Calculated properties

Ge(GeH3)(OH)2-GeH3 + F⁻ reaction in water (Ge-Ge cleavage, Ge cluster model), plus 6 explicit H2O, etchant conc. 1 M, proceeding associatively by ωB97M-V/SMD//B3LYP-D4 (remark: this method missed its lab check) → electronic energy of the product complex relative to the separated reactants -19.8 kJ/mol
Si(OH)3-Si(OH)3/OH⁻ etch reaction (silicon cluster model, Si-Si bond breaking, aqueous), plus 3 explicit H2O, etchant conc. 1 M, proceeding associatively by ωB97M-V/SMD//B3LYP-D4 (remark: this method missed its lab check) → electronic energy of the product complex relative to the separated reactants -252.1 kJ/mol
HF-induced Zr–O bond scission in Zr(OSiH3)2(OH)-OSiH3 (a cluster representing zirconium silicate) in water, 3 additional explicit waters, etchant concentration 1 mol/L, via initial coordination of the entering group to the metal by ωB97M-V/SMD//B3LYP-D4 (remark: this method missed its lab check; includes the metal's uptake of water; the metal may hold too few waters; forms with a further bridge, which can be much lower, were left out) → electronic energy of the product complex relative to the separated reactants -117.4 kJ/mol